{"compound": "5-layer stack of H-MoTe2 in AbA BcB CaC BcB AbA stacking", "system": "site letters run upward through the stack, cations lowercase and anions uppercase", "method": "HSE06 on r²SCAN+rVV10 geometries", "remark": "not checked against measurements", "E_C − E_vac,top at 0.60 of the Γ→K path [eV]": -3.740, "layer 1 contribution to the CBM (layers counted from the bottom) [%]": 14, "layer 2 contribution to the CBM (layers counted from the bottom) [%]": 25, "layer 3 contribution to the CBM (layers counted from the bottom) [%]": 23, "layer 4 contribution to the CBM (layers counted from the bottom) [%]": 25, "layer 5 contribution to the CBM (layers counted from the bottom) [%]": 14}